r²SCAN-D4//ωB97X-D3(BJ) predicts that the gas-phase dissociative ionization e⁻ + Ti(NH2)2(NMe2) → Ti(NH2)2 + NMe2⁺ + 2 e⁻ (remark: not checked against measurements; a ground state's spin is unsure; the ion is taken intact, though it has a lower isomer) has a 0 K thermochemical threshold energy of 12.12 eV. HSE gives Ni_i in alpha-AlF3 a minimum Ni–F interatomic distance in charge state +2 of 2.02 Å, a minimum Ni–F interatomic distance in charge state +1 of 2.04 Å, a minimum Ni–F interatomic distance in charge state -1 of 1.81 Å and a minimum Ni–F interatomic distance in charge state -2 of 1.98 Å. HSE predicts that O_i in α-quartz SiO2 in No. 154 (global-minimum configuration found for each charge state) (remark: the supercell may bias an open shell's anisotropy; not checked against measurements) has a gradient of formation energy against tensile biaxial strain, (001) plane, charge -1, p-type limit (E_F at VBM) of -20 meV/%, a lowest slope of formation energy vs. tensile strain among defect orientations, uniaxial stress along [100], charge -1, Fermi level at the valence band maximum of -37 meV/% and a strain coefficient of the formation energy (tension positive) for uniaxial loading along [100] with free lateral relaxation, most positive over orientations, charge -1, Fermi level at E_V of 12 meV/%. PW6B95-D3(BJ)//ωB97X-D3(BJ) predicts that the gas-phase ligand-exchange reaction TiBr4 + SiH2Cl2 → TiBr3Cl + SiH2BrCl (remark: not checked against measurements) has an activation enthalpy at 298 K relative to the separated reactants on the singlet surface of 92.9 kJ/mol. PBEsol ΔSCF on r²SCAN+rVV10 geometries gives an Al atom (bonded to 4 Ta of the surface) of reacted AlCl3 (split into Al (on Ta) and 3 × Cl (on Ta)) on bare (110)-oriented tantalum surface (adsorbed at an areal density of 0.81/nm²) (remark: its lab check passed, but had no case like this; its calibration, in a metal, may not carry over; other products may be lower) an Al 2p3/2 core-level binding energy relative to E_F (calibrated against one experimental peak) of 71.93 eV. HSE06 + transition-state theory with r²SCAN prefactors predicts that oxygen vacancy in 1:4:1 amorphous In-Ga-Zn oxide (In:Ga:Zn cation ratio) (S5 (174-atom structural model)) (remark: a learned potential made the glass; not checked against measurements) has an activation energy for defect diffusion (charge +2, 100–400 °C) of 1.43 eV and a log10 of the diffusion prefactor in cm²/s (charge +2, 100 to 400 °C) of -1.2. r²SCAN-D4//ωB97X-D3(BJ) gives the gas-phase dipolar dissociation e⁻ + Se(CF3)2 → Se(CF3)⁻ + CF3⁺ + e⁻ (remark: not checked against measurements) a 0 K thermochemical threshold energy of 8.80 eV. r²SCAN gives an O atom (bonded to 1 Ga and 2 Zn; 2.82 Å from the defect) at an O vacancy holding one H (charge +1; as H on metal; the missing O was bonded to 3 In and 1 Zn; nearest metals Zn at 1.9 Å, In at 2.0 Å, In at 2.4 Å, In at 2.4 Å and Ga at 3.5 Å) in InGaZnO4 in the amorphous phase (remark: such values missed their lab check; a learned potential made the glass) a ¹⁷O quadrupolar coupling constant C_Q of 5.64 MHz and an EFG asymmetry parameter η of 0.56. ωB97M-V without VV10//ωB97X-D3(BJ) predicts that gaseous IrO4 (name: iridium tetroxide) has a total dipole moment of 0.00 D. ωB97M-V/SMD//B3LYP-D4 predicts that the aqueous cleavage of the Ti-O bond of Ti(OH)3-OTi(OH)3 (a cluster model of TiO2) by H2O2 (keeping its O-O bond) (3 further explicit waters, etchant at 1 mol/L, a path on which the metal first binds the new group) (remark: this method missed its lab check; the metal has fewer neighbors than in many solids, so may react far more easily than its film; the metal may hold too few waters; ωB97M-V's barriers on metals are below measured ones; forms with a further bridge, which can be much lower, were left out) has a gas-phase electronic contribution to the activation free energy at 25 °C of -58.8 kJ/mol, an implicit-solvent correction to the activation free energy at 25 °C of 58.6 kJ/mol, a ZPE correction to the activation free energy at 25 °C of 1.6 kJ/mol, a ΔH_therm contribution to ΔG‡(25 °C) of -6.3 kJ/mol and a -TΔS term in the Gibbs free energy barrier at 25 °C of 66.7 kJ/mol. r²SCAN+rVV10 predicts that polar orthorhombic (Pca21) ZrO2 with Ba on 3.12% of the cation sites and compensating vacancies on 1.56% of the O sites (clamped to the polar phase's (001) plane at -3% biaxial strain, in its own lowest orientation, one quasi-random Zr31BaO63 cell) has a volume per cation site of 33.69 Å^3 and a mean biaxial stress (tension positive) of -4.4 GPa. RPBE predicts that Cl2 adsorbed on the clean Ti(0001) surface (coverage 0.84 per nm², reacted: split into 2 × Cl (on Ti), 1 Cl-Cl bond opened) (remark: the slab's magnetism is unchecked) has a minimum Cl-Ti distance between adsorbate Cl and surface Ti of 2.49 Å.